DFT results

r2SCAN on r2SCAN+rVV10 geometries predicts that a C atom (in C5CrO5; bonded to O and Cr, and to 2 Ru of the surface) of reacted Cr(CO)6 (split into C5CrO5 (on Al and Ru) and CO (on Al and Ru)) on clean RuAl(110) (adsorption density 1.00 nm⁻²) (remark: other products may be lower) has a C Bader charge (ground state) of 0.29 e, a C Bader charge (core-hole state, incl. hole charge) of -0.34 e and a Bader electrons gained by the adsorbate upon core-hole creation (overestimates the charge transfer) of 1.01.
rev-vdW-DF2 gives the CH3Br adsorbate on the Si termination of hexagonal MoSi2(10-11) a length of the longest C-H bond within the adsorbed species of 1.10 Å and a C-Br bond length of the adsorbed species of 1.96 Å.
RPBE//rev-vdW-DF2 predicts that CH3N adsorbed on Ni/Si-terminated NiSi(010) (axes b < a < c) (remark: the same calculation in rev-vdW-DF2 missed its lab check) has a formation energy referenced to gas-phase CH4, NH3 and H2 of 0.72 eV.
scalar-relativistic LDA predicts that a neutral Br atom interacting with a neutral W atom in vacuum (lowest-lying state found, central collision (b = 0), energy in the centre-of-mass frame) (remark: not checked against measurements) has an internuclear separation at closest approach for E = 300 eV of 0.916 Å, an internuclear separation at closest approach for E = 1000 eV of 0.678 Å and an internuclear separation at closest approach for E = 3000 eV of 0.502 Å.
r2SCAN on r2SCAN+rVV10 geometries predicts that a slab model of the tetragonal ZrO2 (101) surface (P42/nmc, free-standing, 3 cation layers) (Miller indices based on a 3.6 × 3.6 × 5.2 Å unit cell, relaxed in-plane lattice constants, areas taken before relaxation, unpassivated) (remark: not checked against measurements; the film left that phase as it relaxed, and what it became depends on the search) has a surface excess energy per unit area relative to the parent crystal, averaged over both sides of 1.024 J m-2, an E − E(bulk monoclinic P21/c) of 564.1 meV per cation and a magnitude of the vacuum-level offset between the two faces of 0.00 eV.
DFT (LDA) gives a parallel bilayer of PtS2 in AbC BcA stacking (sites lettered from the bottom, anions in capitals) (remark: not checked against measurements) a bilayer energy minus that of the AbC AbC stacking sequence of 99.11 meV per unit cell, a spacing of the atomic planes bounding the van der Waals gap of 2.899 Å, an interlayer shear phonon frequency with the layers treated as rigid of 13.5 1/cm and a layer-breathing mode (LBM) frequency for rigid layers of 31.6 1/cm.
HSE06 on r2SCAN geometries gives an In atom (bonded to 6 O; 2.89 Å from the defect) at interstitial H (charge -1; as a hydroxyl; nearest metals In at 2.5 Å, Zn at 2.6 Å, In at 2.6 Å, Ga at 2.8 Å and Zn at 2.8 Å) in a-InGaZnO4 obtained at a quenching rate of 3 K ps⁻¹ (remark: such values missed their lab check, which had only other elements; a learned potential made the glass; it may ionize in a larger cell; metals trap two of the electrons, and in HSE06 such forms are almost never as stable as charge +1) a ¹¹⁵In C_Q of -162 MHz.
DFT-PBEsol predicts that Si_Hf-V_Hf pair in Hf2Si (I4/mcm, #140) (remark: not checked against measurements) has a pairing energy for Hf vacancy and Si on Hf's site (energy cost of separating the pair) of 0.70 eV.
LAK on r2SCAN geometries predicts that an O atom (bonded to 3 Ga; 3.14 Å from the defect) at interstitial H (charge -1; as H on metal; nearest metals Ga at 1.6 Å, Zn at 1.8 Å, Ga at 2.9 Å, Ga at 3.2 Å and Zn at 3.2 Å) in amorphous gallium-zinc oxide (2:1 Ga:Zn) (remark: such values missed their lab check; a learned potential made the glass; usually not the lowest form at this charge; includes a lasting rearrangement of the glass) has a ¹⁷O quadrupolar coupling constant C_Q of 4.84 MHz.
optB88-vdW on rev-vdW-DF2 geometries predicts that an ordered monolayer of the phosphonic acid C10H6F17O3P (R-PO(OH)2 → RPO3* + H2, R = 1H,1H,2H,2H-perfluorodecyl) on pristine (100) facet of Cu (remark: this kind of calculation missed its lab check) has a packing density with the lowest energy per molecule among 2.25, 2.63 and 3.16 of 3.16 molecules/nm².
PBE0-D3(BJ)//ωB97X-D3(BJ) gives gaseous SiH3Ph (name: phenylsilane) (remark: not checked against measurements) a first vertical ionization energy of 9.14 eV and an adiabatic IE of 8.92 eV.
ωB97M-V/SMD//B3LYP-D4 gives the aqueous cleavage of the Si-Si bond of Si(SiH3)(OH)2-SiH3 (a cluster model of silicon) by water (helped by F⁻) (3 further explicit waters, etchant at 1 mol/L, associative path) (remark: this method missed its lab check) a G(product complex) − G(separated reactants) at 25 °C of -103.4 kJ mol⁻¹.
rev-vdW-DF2 predicts that the reaction SiH4* + Cl* → SiH3* + HCl* on Rh(111) precovered with 6.0 Cl per nm² (1.01 nm² cell) (remark: not checked against measurements; a pose with a barely broken bond is lower; an adsorbed state may be short-lived; it may split as it lands; a bond is so stretched that an adsorbate may be little more than its pieces) has a reaction energy for separately adsorbed reactants and products of -0.07 eV.
BEEF-vdW on rescaled rev-vdW-DF2 geometries predicts that the Nb(110) slab with a single B-for-Nb substitution at 2.2 Å depth (remark: the same calculation in rev-vdW-DF2 missed its lab check on pure metals) has an E_subst for B replacing Nb, with μ(B) = E(BH3, gas) − (3/2)E(H2, gas) and μ(Nb) = E(solid Nb) per atom of 0.16 eV and a segregation energy E_seg with respect to the same type of site at a depth of 4.6 Å (negative if this site is favoured) of -0.28 eV.
transition-state theory on r2SCAN+rVV10 gives the reaction O-BCl2* + H → O-BCl* + HCl (ligand's removal by a hydrogen atom; following O-H* + BCl3 → O-BCl2* + HCl; the grafted B is bonded to one O of the surface) on α-cristobalite SiO2(101) terminated by 4.9 non-geminal single silanol groups per nm² (in-plane supercell area 1.63 nm²) (remark: not checked against measurements) a log10 r (r in s⁻¹ per free site), from the gas phase at 1 Torr and 100 °C of -5.3, a log10 r (r in s⁻¹ per free site), from the gas phase at 1 Torr and 200 °C of -3.0, a log10 r (r in s⁻¹ per free site), from the gas phase at 1 Torr and 300 °C of -1.6 and a log10 r (r in s⁻¹ per free site), from the gas phase at 1 Torr and 400 °C of -0.5.
ωB97M-V/SMD//B3LYP-D4 with no outer waters gives FeCl3(H2O)2⁻ (aq) (trigonal bipyramidal, quintet) an E(HOMO) of -8.359 eV, a lowest virtual orbital energy ε_L (possibly a diffuse state) of 0.637 eV, a solvation energy from a continuum solvent model of -242.3 kJ mol⁻¹ and a total dipole moment (COM origin) of 3.77 D.
HISS predicts that interstitial H in amorphous In-Zn oxide (In:Zn = 1:1) (remark: a learned potential made the glass; not checked against measurements) has a between-sample standard deviation of the +1/-1 thermodynamic transition level, with each charge state at its energetically most favorable site and the -1 state restricted to the hydride of 0.15 eV.
DFT (r2SCAN) predicts that polar orthorhombic (space group No. 29) Hf0.5Zr0.5O2 co-substituted with La (3.12% of cation sites) and Y (3.12% of cation sites) plus compensating O-site vacancies (1.56% of O sites) (unstressed, one Hf15Zr15LaYO63 SQS, uniform polarization inversion, SA-type oxygen displacement across the cation planes, Pbcm structure on the path) (remark: not checked against measurements) has an energy barrier for polarization reversal of 152.0 meV per formula unit, an E_reversed − E_initial (dopants fixed in place) of -2.8 meV per formula unit and a P_sp (half the switching charge along c) of 67.1 μC/cm2.
optB88-vdW//r2SCAN+rVV10 predicts that an inhibitor layer of isopropanol (bound by iPrOH → C3H7O* + ½ H2) on clean (110) surface of tungsten (in-plane cell area 1.48 nm²) (remark: r2SCAN+rVV10 missed its lab check on layers' densities and losses) has a mean reaction energy of the molecules added between 0 and 0.7 per nm² of -1.84 eV, a mean reaction energy of the molecules added between 0.7 and 1.3 per nm² of -1.90 eV, a mean reaction energy of the molecules added between 1.3 and 2 per nm² of -1.88 eV, a mean reaction energy of the molecules added between 2 and 2.7 per nm² of -1.79 eV, a mean reaction energy of the molecules added between 2.7 and 3.4 per nm² of -1.56 eV and a mean reaction energy of the molecules added between 3.4 and 4 per nm² of -1.14 eV.
HSE06-D3(BJ)//r2SCAN+rVV10 predicts that the reaction N-H* + SiMe3(NMe2) → N-SiMe3* + HNMe2 (first ligand exchange) on Si(100)-(2×1) with one NH2 and one H per dimer, all NH2 on the same side of the dimer row (in-plane supercell area 1.18 nm²) (remark: not checked against measurements) has an energy of adsorption before reaction, with negative values for bound states of -0.57 eV, an E(separated products) − E(separated reactants) of -0.45 eV, a reaction energy from separated reactants to adsorbed products, before desorption of -0.88 eV and a desorption energy of the gas-phase product of 0.43 eV.
PBEsol (partly with r2SCAN force constants) + T-matrix and Boltzmann transport gives Si at an interstitial site in wurtzite GaN (direction-averaged, q = +4, n_def = 1e20 cm⁻³, carrier-phonon scattering not included) (remark: the same calculation in r2SCAN missed its lab check on dopants that give free carriers; the defect's scattering is probably a little low) a κ_ph at T = 200 K of 117 W/(m·K), a κ_ph at T = 400 K of 61.3 W/(m·K) and a κ_ph at T = 600 K of 44.4 W/(m·K).
rev-vdW-DF2 gives the band of the C-C stretch of CH3 bonded to C (mixed with the rock of CH3 bonded to C; one mode per cell) at the reacting site after the step N-H* + Hf(NEtMe)4 → N-Hf(NEtMe)3* + HNEtMe on β-Si3N4(0001) with 6.0 NH2 and 6.0 NH per nm² (1.5 nm² cell) (remark: such values missed their lab check in r2SCAN+rVV10; the product may have lower forms) a harmonic frequency of 1029 1/cm.
DFT (r2SCAN) gives Cl impurity in the Σ7 (0001) twist GB of hcp Ru (one solute per 1.33 nm² of boundary area) (remark: not checked against measurements) an E(solute at its as-cleaved free-surface site) − E(solute on a substitutional site in bulk Ru) of -4.78 eV.
ωB97M-V//ωB97X-D3(BJ) gives the gas-phase dissociation FeCpMe(CO) → FeMe(CO) + Cp (remark: not checked against measurements) a bond strength (BDE, 0 K) of 3.00 eV.
DFT (r2SCAN) predicts that an O atom (bonded to 2 In, 1 Ga and 1 Zn; 2.68 Å from the defect) at interstitial H (charge +1; as a hydroxyl; nearest metals Zn at 2.5 Å, In at 2.7 Å, Ga at 2.8 Å, Ga at 3.0 Å and In at 3.1 Å) in amorphous In-Ga-Zn-O (In:Ga:Zn = 3:1:2) (remark: not checked against measurements; a learned potential made the glass; the structure isn't a minimum in HSE06; without the cell's charged background, about 0.2 eV higher per unit of positive charge; with the core hole its sign may differ) has an initial-state O 1s binding energy relative to the average for oxygen in the defect-free film of 0.30 eV and an initial-state contribution to the O 1s binding energy shift, referenced to the same atom with no defect present of 0.19 eV.
RPBE//r2SCAN+rVV10 gives the reaction Zr(C2H5)3* + F* + C2H6(g) → Zr(C2H5)4* + HF(g) at a top Zr atom (originally bonded to already come out onto the surface, 6.4 Å from its site, and has 6 F) on fluorinated (-111) facet of m-ZrO2 carrying 18.0 F per square nanometre (reconstructed surface, 1.33 nm² cell) (remark: not checked against measurements; includes a rearrangement of the surface; the surface has many rebuilt forms, and lower ones may exist; the surface is metastable, as it has a lower form) a reaction energy ΔE for taking up the ligand of 2.99 eV.
harmonic transition-state theory on rev-vdW-DF2 predicts that the reaction RhCl(CO)2(a) → Rh(CO)2(a) + Cl(a) on RhSi(011) in the MnP structure with Si termination (axes b < a < c) (remark: this method missed its lab check on barriers; it probably has a faster way to split) has a base-10 logarithm of the forward reaction rate constant in s⁻¹ at 200 °C of 11.2, a base-10 logarithm of the forward reaction rate constant in s⁻¹ at 300 °C of 11.5, a base-10 logarithm of the forward reaction rate constant in s⁻¹ at 400 °C of 11.7, a log10 k_b (s⁻¹ per site, unit coverages) at 300 °C of 5.1 and a log10 of the probability of reaction per surface impingement from the gas at 300 °C of 0.0.
HSE06 on r2SCAN+rVV10 geometries gives antipolar ZrO2 (orthorhombic, Pbca, No. 61) with cation-site occupancies of 6.25% Gd and 6.25% Ga and a compensating O-site vacancy fraction of 3.12% (stress-free, Zr28Gd2Ga2O62 SQS supercell, one configuration) (remark: not checked against measurements; 4f levels left out) a top of the occupied states relative to that of the polar Pca2_1 phase, anion-aligned of 0.04 eV and an E_CBM − E_CBM(polar Pca21 phase), aligned at the anions of 0.14 eV.
ωB97X-V gives the transition state for the gas-phase ligand-exchange reaction MoCl4 + SiH2Cl2 → MoHCl3 + SiHCl3 (on the triplet surface) a magnitude of the imaginary wavenumber of 132 1/cm, a molybdenum–chlorine interatomic distance for the additional bond joining the reactants of 2.75 Å, a Mayer bond order of the extra molybdenum–chlorine bond connecting the two reactant fragments of 0.31, a molybdenum–silicon interatomic distance for the additional bond joining the reactants of 2.82 Å, a Mayer bond order of the extra molybdenum–silicon bond connecting the two reactant fragments of 0.27 and a Hirshfeld fragment charge (first reactant) of -0.09 e.
ωB97M-V/SMD//B3LYP-D4 predicts that HCl-induced Si–O bond scission in Si(OSiH3)2(CH3)–OSiH3 (low-k OSG cluster model) in water (direct mechanism with no adduct intermediate, 3 additional explicit waters, preformed etchant complex at 1 mol/L) (remark: this method missed its lab check; the change with temperature is unreliable) has an activation free energy at 80 °C (largest rise from the reactants or any earlier minimum) of 97.4 kJ mol⁻¹ and a base-10 logarithm of the per-bond Eyring rate in s⁻¹ at 80 °C and a pre-associated etchant concentration of 1 mol L⁻¹ of -1.5.
LAK + Boltzmann transport with a constant mean free path predicts that CsCl-type MgPd (Pm-3m) (r2SCAN structure) (remark: not checked against measurements; the lattice has imaginary phonons at 295 K in one or more functionals) has a transverse ordinary magnetoresistance Δρ/ρ_0 (three-axis mean, B × mean free path = 100 T·nm) of 1.5 %, a transverse ordinary magnetoresistance Δρ/ρ_0 (three-axis mean, B × mean free path = 1000 T·nm) of 29 %, a longitudinal orbital magnetoresistance Δρ/ρ at Bℓ = 100 T nm, averaged over three axes of 0.16 % and a longitudinal orbital magnetoresistance Δρ/ρ at Bℓ = 1000 T nm, averaged over three axes of 1.9 %.
hybrid DFT (HSE06) predicts that O vacancy in amorphous In–Ga–Zn–O with a cation ratio In:Ga:Zn of 5:1:3 (remark: a learned potential made the glass; not checked against measurements) has a sample-to-sample standard deviation of the long-range migration barrier out of the deepest site, charge state +2 of 0.20 eV.